Calculated properties

[HSE06 ΔSCF on r2SCAN+rVV10 geometries] bare Ge(100) in the p(2×2) buckled-dimer reconstruction, Si atom (in ClH2Si; bonded to 2 H and Cl, and to Ge of the surface) of reacted SiH2Cl2 (split into ClH2Si (on Ge) and Cl (on Ge)), coverage 0.78 per nm² (remark: not checked against measurements; other products may be lower): Si 2p3/2 core-level shift (CLS) referenced to Si with 2 H and 2 Cl neighbors in the free SiH2Cl2 molecule = -3.13 eV
[RPBE ΔSCF on r2SCAN+rVV10 geometries] adsorbate-free Cu (111) facet, Si atom (in C3H7Cl2Si; bonded to C and 2 Cl, and to 2 Cu of the surface) of reacted Si(nPr)Cl3 (split into C3H7Cl2Si (on Cu) and Cl (on Cu)), coverage 1.14 per nm² (remark: not checked against measurements; other products may be lower): core-level Si 2p3/2 binding-energy shift (relative to Si bonded to C and 3 Cl in gaseous Si(nPr)Cl3, after adding the adsorbate-free surface's work function) = -3.19 eV
[r2SCAN ΔSCF on r2SCAN+rVV10 geometries] Ir(111), with a quarter layer of O in fcc hollows (2×2), Si atom (bonded to 3 Cl and Si; one of 2 alike) of intact adsorbed Si2Cl6, coverage 0.98 per nm² (remark: not checked against measurements; at best metastable, as a reacted form is lower): chemical shift of the silicon 2p3/2 binding energy relative to Si with 3 Cl and one Si as neighbours in Si2Cl6 vapour after adding the work function of the surface without adsorbate = -0.91 eV, initial-state contribution to the Si 2p3/2 core-level shift relative to Si bonded to 3 Cl and Si in gas-phase Si2Cl6 (work function of the adsorbate-free surface added) = 0.60 eV, core-hole relaxation part of the work-function-corrected ΔE_B(Si 2p3/2) w.r.t. Si attached to 3 Cl and Si in gas-phase Si2Cl6 (adsorbate-free surface's φ added) = -1.51 eV
[r2SCAN ΔSCF on r2SCAN+rVV10 geometries] bare amorphous InGaZnO4, Si atom (in a molecule with no bond to the surface; bonded to 3 H and Si; one of 2 alike) of intact adsorbed Si2H6, coverage 0.86 per nm² (remark: not checked against measurements; one small patch, and a learned potential made the glass; at best metastable, as a reacted form is lower): chemical shift ΔE_b of the silicon 2p3/2 binding energy relative to silicon bonded to 3 hydrogen atoms and to silicon in Si2H6 vapour = -0.65 eV, initial-state contribution to the Si 2p3/2 core-level shift relative to Si bonded to 3 H and Si in gas-phase Si2H6 = 0.67 eV, relaxation contribution to the Si 2p3/2 chemical shift, referenced to silicon bonded to 3 H and one Si in the free Si2H6 molecule = -1.32 eV
[PBEsol ΔSCF on r2SCAN+rVV10 geometries] silanol-terminated SiO2 (α-cristobalite, (101) face) with 4.9 single ≡Si–OH sites per nm², Si atom (in C4H13N2Si; bonded to H and 2 N, and to O of the surface) of the adsorbed product of the step O-H* + SiH(NMe2)3 → O-SiH(NMe2)2* + HNMe2, coverage 0.61 per nm² (remark: not checked against measurements; the product may have lower forms): core-level Si 2p3/2 binding-energy shift (relative to Si bonded to H and 3 N in gaseous SiH(NMe2)3) = 1.08 eV
[r2SCAN ΔSCF on r2SCAN+rVV10 geometries] hydroxylated alpha-phase Al2O3 (0001) with 15.3 × 10¹⁴ bridging OH groups per cm², Si atom (in ClH2Si; bonded to 2 H and Cl, and to O of the surface) of the adsorbed product of the step O-H* + SiH2Cl2 → O-SiH2Cl* + HCl, coverage 0.73 per nm² (remark: not checked against measurements; the product may have lower forms): Si 2p3/2 core-level shift (CLS) referenced to Si with 2 H and 2 Cl neighbors in the free SiH2Cl2 molecule = -2.46 eV, Si 2p3/2 initial-state CLS (vs. Si bonded to 2 H and 2 Cl in gas-phase SiH2Cl2) = -1.50 eV, ΔBE_final(Si 2p3/2) (screening term, vs Si bonded to 2 H and 2 Cl in gas-phase SiH2Cl2) = -0.96 eV
[PBEsol ΔSCF on r2SCAN+rVV10 geometries] AlN(0001), with NH2 on three in four of the top Al atoms and NH3 on the rest, Si atom (in Cl3Si; bonded to 3 Cl, and to N of the surface) of reacted SiCl4 (split into Cl3H2NSi (with NH2 from the slab, with no bond to the surface) and Cl (on Al)), coverage 1.00 per nm² (remark: not checked against measurements; the slab has an unscreened polarization field; other products may be lower): Si 2p3/2 binding energy shift relative to Si bonded to 4 Cl in gas-phase SiCl4 = -2.55 eV
[PBEsol ΔSCF on r2SCAN+rVV10 geometries] fluorinated monoclinic HfO2(001), with 7.6 bridging F per nm², Si atom (in C3H9Si; bonded to 3 C, and to O of the surface) of reacted SiMe3Cl (split into C3H9Si (on O) and Cl (on Hf)), coverage 0.95 per nm² (remark: not checked against measurements; one of several forms of this termination; the surface is metastable, as it has a lower form; other products may be lower): Si 2p3/2 BE shift referenced to Si attached to 3 C and one Cl in chlorotrimethylsilane vapor = -0.56 eV
[RPBE ΔSCF on r2SCAN+rVV10 geometries] Ru(0001) with one hcp-bound O atom per four top-layer Ru atoms (2×2 periodicity), Si atom (bonded to 3 H and N) of intact adsorbed SiH3(NMe2), coverage 0.99 per nm² (remark: not checked against measurements; at best metastable, as a reacted form is lower): core-level Si 2p3/2 binding-energy shift (relative to Si bonded to 3 H and N in gaseous SiH3(NMe2), after adding the adsorbate-free surface's work function) = -0.83 eV
[PBEsol ΔSCF on r2SCAN+rVV10 geometries] bare NiAl(110), Si atom (bonded to H and N, and to 2 Ni of the surface) of intact adsorbed SiH3(NiPr2), coverage 1.08 per nm² (remark: not checked against measurements; partly dissociated, with a bond stretched by over 18%): Si 2p3/2 binding energy plus the adsorbate-free surface's work function, minus the 2p3/2 binding energy of Si bonded to 3 H and N in gaseous SiH3(NiPr2) = -1.12 eV
[PBEsol ΔSCF on r2SCAN+rVV10 geometries] adsorbate-free Mo (110) facet, Si atom (bonded to 2 H and 2 Cl, and to 3 Mo of the surface) of intact adsorbed SiH2Cl2, coverage 0.89 per nm² (remark: not checked against measurements; at best metastable, as a reacted form is lower): Si 2p3/2 core-level shift relative to Si bonded to 2 H and 2 Cl in gas-phase SiH2Cl2 after adding the work function of the adsorbate-free surface = -2.99 eV
[r2SCAN ΔSCF on r2SCAN+rVV10 geometries] β-Si3N4(0001) with 6.0 NH2 and 6.0 NH per nm², Si atom (in Cl2Si; bonded to 2 Cl, and to N and Si of the surface) of reacted SiCl2 (turned into Cl2H2NSi (with NH2 from the slab, on Si)), coverage 0.67 per nm² (remark: not checked against measurements; other products may be lower): Si 2p3/2 binding energy shift relative to Si bonded to 2 Cl in gas-phase SiCl2 = -3.40 eV, Si 2p3/2 initial-state shift vs. Si bound to 2 Cl in SiCl2(g) = -1.54 eV, Si 2p3/2 final-state shift (screening part only) vs. Si bonded to 2 Cl in SiCl2(g) = -1.86 eV
[r2SCAN ΔSCF on r2SCAN+rVV10 geometries] pristine C54 TiSi2(001), Si atom (bonded to H, and to 2 Si and 2 Ti of the surface) of intact adsorbed Si2H6, coverage 0.64 per nm² (remark: not checked against measurements; the thin slab distorts; the surface is metastable, as it has a lower form; partly dissociated, with a bond stretched by over 18%; at best metastable, as a reacted form is lower): chemical shift of the silicon 2p3/2 binding energy relative to Si with 3 H and one Si as neighbours in Si2H6 vapour after adding the work function of the surface without adsorbate = -3.01 eV, initial-state contribution to the Si 2p3/2 core-level shift relative to Si bonded to 3 H and Si in gas-phase Si2H6 (work function of the adsorbate-free surface added) = 0.32 eV, core-hole relaxation part of the work-function-corrected ΔE_B(Si 2p3/2) w.r.t. Si attached to 3 H and Si in gas-phase Si2H6 (adsorbate-free surface's φ added) = -3.33 eV
[r2SCAN ΔSCF on r2SCAN+rVV10 geometries] bare NiSi(010), in the setting Pnma, whose b is the shortest axis, Si atom (bonded to 2 H and 2 Cl, and to Si of the surface) of intact adsorbed SiH2Cl2, coverage 0.89 per nm² (remark: not checked against measurements; the thin slab distorts; the surface is metastable, as it has a lower form; at best metastable, as a reacted form is lower): Si 2p3/2 core-level shift relative to Si bonded to 2 H and 2 Cl in gas-phase SiH2Cl2 after adding the work function of the adsorbate-free surface = -3.52 eV, Si 2p3/2 initial-state CLS (vs. Si bonded to 2 H and 2 Cl in gas-phase SiH2Cl2, adsorbate-free surface work function added) = -0.10 eV, final-state (screening) part of the Si 2p3/2 shift (relative to Si bonded to 2 H and 2 Cl in gaseous SiH2Cl2, after adding the adsorbate-free surface's work function) = -3.42 eV
[HSE06 ΔSCF on r2SCAN+rVV10 geometries] clean m-ZrO2(-111), Si atom (bonded to 3 C and Cl) of intact adsorbed SiMe3Cl, coverage 0.75 per nm² (remark: not checked against measurements; at best metastable, as a reacted form is lower): Si 2p3/2 BE shift referenced to Si attached to 3 C and one Cl in chlorotrimethylsilane vapor = -0.10 eV
[r2SCAN ΔSCF on r2SCAN+rVV10 geometries] adsorbate-free Al (111) facet, Si atom (in ClH2Si; bonded to 2 H and Cl, and to Al of the surface) of reacted SiH2Cl2 (split into ClH2Si (on Al) and Cl (on Al)), coverage 0.91 per nm² (remark: not checked against measurements; other products may be lower): Si 2p3/2 core-level shift relative to Si bonded to 2 H and 2 Cl in gas-phase SiH2Cl2 after adding the work function of the adsorbate-free surface = -4.46 eV, Si 2p3/2 initial-state CLS (vs. Si bonded to 2 H and 2 Cl in gas-phase SiH2Cl2, adsorbate-free surface work function added) = -1.47 eV, final-state (screening) part of the Si 2p3/2 shift (relative to Si bonded to 2 H and 2 Cl in gaseous SiH2Cl2, after adding the adsorbate-free surface's work function) = -2.99 eV
[r2SCAN ΔSCF on r2SCAN+rVV10 geometries] Cl–Si(100)(2×1) with one Si–Cl bond per dimer atom, Si atom (in SiH3; bonded to 3 H, and to Cl of the surface) of reacted Si2H6 (split into ClH3Si (with Cl from the slab, with no bond to the surface) and SiH3 (on Si)), coverage 0.85 per nm² (remark: not checked against measurements; other products may be lower): chemical shift ΔE_b of the silicon 2p3/2 binding energy relative to silicon bonded to 3 hydrogen atoms and to silicon in Si2H6 vapour = 0.21 eV, initial-state contribution to the Si 2p3/2 core-level shift relative to Si bonded to 3 H and Si in gas-phase Si2H6 = 1.18 eV, relaxation contribution to the Si 2p3/2 chemical shift, referenced to silicon bonded to 3 H and one Si in the free Si2H6 molecule = -0.97 eV
[PBEsol ΔSCF on r2SCAN+rVV10 geometries] distorted, bare (100) slab of cubic TaN, Si atom (in H4NSi2; bonded to H and N, and to 2 N of the surface) of reacted trisilylamine (split into SiH2 (on N and Ta), 3 × H (on Ta) and H4NSi2 (on N and Ta)), coverage 0.65 per nm² (remark: not checked against measurements; the thin slab distorts; the surface is metastable, as it has a lower form; the slab is probably too thin, so it may be 0.4 eV off; other products may be lower): Si 2p3/2 binding energy plus the adsorbate-free surface's work function, minus the 2p3/2 binding energy of Si bonded to 3 H and N in gaseous SiH3(NSi2H6) = -2.38 eV
[r2SCAN ΔSCF on r2SCAN+rVV10 geometries] bare CoSi2(111) slab whose topmost trilayer is Si–Co–Si, Si atom (in SiH3; bonded to 3 H, and to Co of the surface) of reacted Si2H6 (split into SiH3 (on Co) and SiH3 (on Co and Si)), coverage 0.91 per nm² (remark: not checked against measurements; other products may be lower): chemical shift of the silicon 2p3/2 binding energy relative to Si with 3 H and one Si as neighbours in Si2H6 vapour after adding the work function of the surface without adsorbate = -2.05 eV, initial-state contribution to the Si 2p3/2 core-level shift relative to Si bonded to 3 H and Si in gas-phase Si2H6 (work function of the adsorbate-free surface added) = 0.62 eV, core-hole relaxation part of the work-function-corrected ΔE_B(Si 2p3/2) w.r.t. Si attached to 3 H and Si in gas-phase Si2H6 (adsorbate-free surface's φ added) = -2.67 eV